Computed values

| formula | symmetry | case | method | remark | result |
|---|---|---|---|---|---|
| amorphous TiO₂ surface bearing 4.1 OH groups per nm² | - | reaction O-H* + MoO2Cl2 → O-MoO2Cl* + HCl at a full inhibitor layer of butylphosphonic acid (bound by BuPO3H2 + OH* → PC4H10O3* + H2O; 3.4 per nm²), 10 Pa gas pressure, 1.46 nm² cell | transition-state theory on r2SCAN+rVV10 | not checked against measurements; a higher saddle may lie on the way; an unconfirmed saddle; one patch of a glass that a learned potential made; the separated products may be too high; with estimated vibrations | log10 of the net turnover frequency in s⁻¹ at 250 °C, neglecting competing reactions -22.1; log10 of the net turnover frequency in s⁻¹ at 400 °C, neglecting competing reactions -17.4; log10 of the net turnover frequency in s⁻¹ at 550 °C, neglecting competing reactions -14.3 |
| 2H-tungsten(IV) selenide | - | Pt-for-W substitution | HSE | spin-orbit coupling matters here, and is left out; less sure for a partly filled d or f shell | (0/−) charge transition level above the VBM 0.75 eV; (0/−) charge transition level below the CBM 0.76 eV |
| α-quartz SiO2 | P3221 | interstitial Pt, charge +1, spin 1/2, about C2 symmetry, nucleus: O with 2 Si at 1.61 to 1.63 Å, 2.67 Å from the atom with the most spin, mean of 2 alike | PBEsol on HSE06 geometries | - | isotropic ¹⁷O hyperfine constant A_iso -23.6 MHz; electron–nuclear dipolar coupling constant T for ¹⁷O (A∥ = A_iso + 2T) -3.85 MHz; eQV_zz/h at the ¹⁷O nucleus -5.26 MHz; integrated spin magnetization in the atom's Voronoi volume 0.029 electrons |
| the gas-phase ligand exchange Sc(N(CH3)2)3 + AlH3 → ScH(N(CH3)2)2 + AlH2(N(CH3)2) | - | - | ωB97M-V//ωB97X-D3(BJ) | not checked against measurements | enthalpy of reaction at 298 K -3.1 kJ/mol; Gibbs free energy of the products relative to the reactants at 100 °C and 1 bar -10.3 kJ/mol; Gibbs free energy of the products relative to the reactants at 200 °C and 1 bar -13.3 kJ/mol; Gibbs free energy of the products relative to the reactants at 300 °C and 1 bar -16.5 kJ/mol; Gibbs free energy of the products relative to the reactants at 400 °C and 1 bar -19.8 kJ/mol |
| the reaction WCl* → W* + Cl* on Si-terminated tetragonal WSi2(112) | - | - | rev-vdW-DF2 | this method missed its lab check | activation energy from the adsorbed reactant 1.38 eV |
| isolated H adatom on Ag(111) | - | - | transition-state theory on r2SCAN+rVV10 | this method missed its lab check on barriers; only a scale, as the barrier is under 3 kT | surface-diffusion hop rate per path, lowest-barrier direction, 250 °C 1.1e+12 s⁻¹; surface-diffusion hop rate per path, lowest-barrier direction, 400 °C 1.9e+12 s⁻¹ |
| 4H-carborundum | - | pair made of a N-for-C substitution and an interstitial O atom, 4H polytype, charge +1, Cs symmetry, local vibrational mode: the 2nd highest of 2, in a phonon gap | PBEsol at r2SCAN's lattice | its lab check passed, but had no case like this | wave number within the harmonic approximation 713 cm-1 |
| the gas-phase dissociation CoI(CO)2 → Co(CO)2 + I | - | - | ωB97M-V//ωB97X-D3(BJ) | not checked against measurements; the double hybrid and the other functionals disagree | BDE at 0 K 2.74 eV |
| nickel monoaluminide (NiAl) | Pm3̄m | [100] compression with full transverse and shear relaxation | r²SCAN | - | dilatation ΔV/V0 at an applied compressive strain of 0.8% -0.2 %; dilatation ΔV/V0 at an applied compressive strain of 2% -0.5 %; dilatation ΔV/V0 at an applied compressive strain of 4% -1.0 %; dilatation ΔV/V0 at an applied compressive strain of 6% -1.5 %; dilatation ΔV/V0 at an applied compressive strain of 8% -2.0 %; dilatation ΔV/V0 at an applied compressive strain of 10% -2.6 % |
| reaction MoH2(Cp)* → MoH(Cp)* + H* on Mo/N-terminated β-Mo2N(001) | - | - | rev-vdW-DF2 | this method puts whole depositions too far uphill | surface reaction energy ΔE, each adsorbate in its own cell 0.13 eV |
| pristine (100) surface of TiN | - | reaction [C4H9S]* + HfCl4 → Cl* + [C4H9S]HfCl3 at a full inhibitor layer of butanethiol (bound by BuSH → C4H9S* + ½ H2; 5.6 per nm²), 1.78 nm² supercell | r2SCAN+rVV10 | not checked against measurements; in the adsorbed product the ligand only bridges to the surface; other bonds change too; the reference layer relaxed to a lower form | ΔE_rxn (separated reactants → adsorbed products) 0.18 eV |
| an O vacancy with added H near the interface of amorphous HfO2 on amorphous In3GaZn2O8 | - | 6.4 Å into the amorphous In3GaZn2O8 from interface 1 | r²SCAN | one site in one model; the passivant doesn't stay bonded at the defect; this method missed its lab check | r(O-H) at charge +3 1.004 angstrom; ν̃_harm(O-H), charge state +3 2957 cm-1; anharmonic ν̃(O–H) stretch, charge state +3 2509 cm-1; harmonic O–D stretching frequency, charge state +3 2152 cm-1; anharmonic ν(O-D), q = +3 1925 cm-1 |